When interstitial O in amorphous In-Ga-Zn oxide (In:Ga:Zn = 1:4:1) (at a site where it rests at charge 0 as a peroxide ion, with O bonded to Ga at 2.06 Å, In at 2.26 Å, Zn at 2.29 Å, and O bonded to Ga at 1.97 Å, In at 2.17 Å, Fermi level at the conduction band minimum, against ½O2) is calculated with HSE06 (relaxed in HSE06) (remark: a learned potential made the glass; not checked against measurements, and a related check on crystals missed; one site in one model), the charged-state formation energy (q = -2) is -1.32 eV.
We ran rev-vdW-DF2 on cyclic CCCHCHCHCH adsorbed on the Ir(100) surface (remark: this method missed its lab check) and found that its E_f (vs. CH4(g), H2(g)) is 4.90 eV.
When C2H5 adsorbed on Ru(0001) precovered with 9.8 CO per nm² (1.02 nm² cell) is calculated with r²SCAN+rVV10//rev-vdW-DF2 (remark: the same calculation in rev-vdW-DF2 missed its lab check on clean surfaces), the E_f (vs. CH4(g), H2(g)) is 0.92 eV and the E_ads − E_ads(clean surface), positive if weaker is 0.20 eV.
We ran HSE on an N vacancy near the interface of SiO2 on Si3N4 (model 2) (4.9 Å into the amorphous Si3N4 from interface 2, site bonded to 3 Si, EF at the VBM of amorphous Si3N4, vs. N2 molecules) (remark: one site in one model; its rebonding leaves an atom further out short of a bond; not checked against measurements) and found that its ΔHf (q = +3) is -1.48 eV.
When RuF adsorbed on Ru/Si-terminated CsCl-type RuSi(110) precovered with 4.1 F per nm² (0.97 nm² cell) is calculated with rev-vdW-DF2 (remark: this method missed its lab check on clean surfaces), the energy of formation from Ru(s), HF(g) and H2(g) is 0.79 eV and the E_ads − E_ads(clean surface), positive if weaker is -0.09 eV.
We ran RPBE//rev-vdW-DF2 on CH3CH(CH3)NCHCHNC(CH3)CH3/Ni(111) (remark: the same calculation in rev-vdW-DF2 missed its lab check) and found that its formation energy E_f with respect to gaseous CH4, NH3 and H2 is 9.70 eV.
We ran HISS on a Si vacancy near the interface of Si3N4 on Si(001) (5.4 Å into the Si from interface 1, at a site bonded to 4 Si, Fermi level at the VBM of Si, against Si) (remark: one site in one model; not checked against measurements) and found that its ΔHf (q = +2) is 3.76 eV, its ΔHf (q = +1) is 3.78 eV, its ΔHf (q = 0) is 3.90 eV, its ΔHf (q = -1) is 5.08 eV and its ΔHf (q = -2) is 6.56 eV.
We ran RPBE//rev-vdW-DF2 on CCHCHCHC adsorbed on Si-terminated TiSi(210) (axes b < c < a) (remark: the same calculation in rev-vdW-DF2 missed its lab check) and found that its E_f (vs. CH4(g), H2(g)) is 7.61 eV.